## Cu₃Ag₂ (space group C2/m, No. 12)
r²SCAN+rVV10 results
formation energy: 0.12 eV atom⁻¹

## Mn7S3Te4 (space group Imm2), on the lattice of Zn7S3Te4
BLYP results
density of states N(E) averaged over approximately EF ± 0.4 eV: 0.779 states/eV per atom
spin polarization ratio near the Fermi energy: -35.90 %
largest local magnetic moment (spin contribution): 4.277 μB

## Ni5Ag (space group P4/mmm)
r2SCAN meta-GGA results
volume per atom: 11.7 Å³/atom

## GaAlSSe₂ (space group Cc, No. 9)
DFT-LDA results
remark: doubtful
average electron effective mass: 0.26 m₀

## Cu₂LaSi (space group R-3m, No. 166)
HSE06 hybrid DFT results
density of states N(E) averaged over approximately EF ± 0.2 eV: 0.505 states/eV per atom
mean Fermi speed: 5.373 10⁵ m/s
polycrystalline shear modulus in the Voigt-Reuss-Hill approximation: 41.48 GPa
Young's modulus E in the Hill approximation: 107.5 GPa
C11: 178.2 GPa
C12: 57.49 GPa

## TaHfSe₂Te₂ (space group P2/m, No. 10)
r²SCAN+D3(BJ) results
density of states N(E) averaged over approximately EF ± 0.2 eV: 0.439 states/eV per atom

## TlLi₂I₃ (space group P-4m2, No. 115), P = 1 GPa
HSE06 hybrid DFT results
computed minimum direct band gap: 4.035 eV

## Al₂SrS₄ (space group I422, No. 97), in the BaAl₂S₄ lattice
TASK results
computed band gap Eg: 5.64 eV